Calculated properties

According to hybrid DFT (HSE06), a Si vacancy near the interface of SiO2 on Si(001) under 1.5% biaxial tension (d = 2.1 Å into Si from interface 1, 4 bonded Si neighbours) (remark: one site in one model; the defect moves or rebonds away from this site; this method missed its lab check) has an isotropic Si-29 hyperfine coupling of the atom with the most spin (charge state +1) of -476.4 MHz.

According to hybrid DFT (HSE06), H_i close to the Si(001)–Si4O5N2 boundary (0.5 Å into Si, measured from interface 2, 1 N bonds (q = +1), 1 Si bonds (q = -1)) (remark: one site in one model; this method missed its lab check) has an isotropic Si-29 hyperfine coupling of the atom with the most spin (charge state 0) of -297.7 MHz.